First-principles data

Al6Th2Tb (space group P6/mmm, #191)
functional: r²SCAN
density: 6.45 g/cm³
states at Fermi level: 0.438 per eV per atom

Li2SnS3 (space group Imm2)
functional: r²SCAN+rVV10
density: 2.91 g/cm³
energy above competing phases: 26 meV/atom
cohesive energy: 3.70 eV/atom
expt.: Li2SnS3 (monoclinic, C2/c): density = 3.507 g/cm³ (X-ray density)

Ni2ScLu2 (space group R-3, #148)
functional: r²SCAN
density: 8.66 g/cm³
energy above competing phases: 16 meV/atom
cohesive energy: 4.76 eV/atom
states at Fermi level: 0.94 per eV per atom

SnHgKF7 (space group P-31c, #163)
functional: r²SCAN
density: 5.38 g/cm³
energy above competing phases: 42 meV/atom
cohesive energy: 3.54 eV/atom

SnB2O5 (space group C2)
functional: r²SCAN
density: 2.80 g/cm³
energy above competing phases: 170 meV/atom
cohesive energy: 5.85 eV/atom

InLuO3 (space group R-3, #148)
functional: r²SCAN
density: 8.45 g/cm³
energy above competing phases: 46 meV/atom
cohesive energy: 5.82 eV/atom
expt.: InLuO3 (P63cm): density = 8.3 g/cm³

FeOCl-type TiNI
functional: r²SCAN+D4
density: 4.96 g/cm³

GaMg2 (space group I4/mmm, #139)
functional: r²SCAN
density: 3.26 g/cm³
energy above competing phases: 80 meV/atom
cohesive energy: 2.16 eV/atom
states at Fermi level: 0.29 per eV per atom
expt.: GaMg2 (P-62c): density = 3.25 g/cm³ (single crystal, X-ray density)

AuIr2Rh7 (space group P4/mmm, #123)
functional: r²SCAN
density: 15.22 g/cm³
energy above competing phases: 42 meV/atom
cohesive energy: 5.53 eV/atom
states at Fermi level: 1.10 per eV per atom

Hf4Ge5Te3 (space group C2/m)
functional: r²SCAN
density: 9.74 g/cm³
energy above competing phases: 56 meV/atom
cohesive energy: 4.94 eV/atom
states at Fermi level: 0.21 per eV per atom

BaSrSb (space group I4/mmm)
functional: r²SCAN+rVV10
density: 4.77 g/cm³
energy above competing phases: -10 meV/atom
cohesive energy: 3.44 eV/atom
states at Fermi level: 0.24 per eV per atom

LiTb3MgNi3 (space group Cm)
functional: r²SCAN
density: 6.90 g/cm³
states at Fermi level: 0.713 per eV per atom

Mg2PoSe (space group I-42d, #122)
functional: r²SCAN+rVV10
density: 4.54 g/cm³
energy above competing phases: 30 meV/atom
cohesive energy: 3.27 eV/atom

Li3InO3 (space group P-31m)
functional: r²SCAN
density: 4.35 g/cm³
cohesive energy: 4.13 eV/atom
expt.: Li3InO3 (P-3c1): density = 4.4 g/cm³ (single crystal, X-ray density, X-ray diffraction)

UPd3S4 (space group Pm-3n, #223)
functional: r²SCAN+rVV10
density: 7.72 g/cm³
energy above competing phases: -20 meV/atom
cohesive energy: 4.93 eV/atom
states at Fermi level: 0.27 per eV per atom

Al4Ni2CaSi3 (space group P-3m1, #164)
functional: r²SCAN
density: 3.47 g/cm³
energy above competing phases: 39 meV/atom
cohesive energy: 4.42 eV/atom
states at Fermi level: 0.14 per eV per atom

Sn2Cu5S7 (space group C2, #5)
functional: r²SCAN
density: 4.74 g/cm³
energy above competing phases: 2 meV/atom
cohesive energy: 3.77 eV/atom
states at Fermi level: 0.37 per eV per atom

YSeCl (space group Pmmn, #59)
functional: r²SCAN+rVV10
density: 3.94 g/cm³
energy above competing phases: 7 meV/atom
cohesive energy: 5.20 eV/atom

MoCuO4-III (space group P-1, #2)
functional: r²SCAN
density: 5.56 g/cm³
energy above competing phases: -7 meV/atom
cohesive energy: 5.13 eV/atom

PbTl4Pt3Rb2 (space group P6/mmm, #191)
functional: r²SCAN
density: 7.57 g/cm³
energy above competing phases: 53 meV/atom
cohesive energy: 3.16 eV/atom
states at Fermi level: 0.54 per eV per atom

OsYSi (space group P4/nmm, #129)
functional: r²SCAN
density: 8.77 g/cm³
energy above competing phases: 35 meV/atom
cohesive energy: 6.34 eV/atom
states at Fermi level: 0.64 per eV per atom

BiTlO2 (space group I-4, #82)
functional: r²SCAN+rVV10
density: 8.07 g/cm³
energy above competing phases: 107 meV/atom
cohesive energy: 3.65 eV/atom

La3Au4Ge4 (space group Immm)
functional: r²SCAN
density: 9.96 g/cm³
energy above competing phases: -2 meV/atom
cohesive energy: 4.54 eV/atom
states at Fermi level: 0.33 per eV per atom

Ba4Ge4H (space group Pmmn)
functional: r²SCAN+rVV10
density: 5.29 g/cm³
energy above competing phases: -1 meV/atom
cohesive energy: 3.77 eV/atom
states at Fermi level: 0.17 per eV per atom

Ni2Th3B2C3 (space group I4/mmm, #139)
functional: r²SCAN
density: 10.01 g/cm³
energy above competing phases: 7 meV/atom
cohesive energy: 6.76 eV/atom
states at Fermi level: 0.45 per eV per atom

ThP2S6 (space group P4_2/m, #84)
functional: r²SCAN
density: 3.31 g/cm³
energy above competing phases: -30 meV/atom
cohesive energy: 4.39 eV/atom

NiAs-type BiPt
functional: GGA-PBE
density: 14.18 g/cm³
energy above competing phases: -88 meV/atom
cohesive energy: 4.30 eV/atom
states at Fermi level: 0.48 per eV per atom

Co2TbP2 (space group I4/mmm, #139)
functional: r²SCAN
density: 8.18 g/cm³
states at Fermi level: 0.40 per eV per atom

Al3CoO6 (space group R-3, #148)
functional: r²SCAN
density: 4.60 g/cm³
energy above competing phases: 25 meV/atom
cohesive energy: 6.04 eV/atom

Nd2O5C (space group Cmcm, #63)
functional: r²SCAN
density: 5.82 g/cm³
energy above competing phases: -54 meV/atom
expt.: Nd2O5C (P63/mmc): density = 5890 kg/m³

CuRbH2 (space group R-3m, #166)
functional: r²SCAN
density: 2.62 g/cm³
cohesive energy: 2.34 eV/atom

CsLiIr4Ge4 (space group P4/mmm)
functional: GGA-PBE
density: 9.25 g/cm³
energy above competing phases: -11 meV/atom
cohesive energy: 5.00 eV/atom
states at Fermi level: 0.16 per eV per atom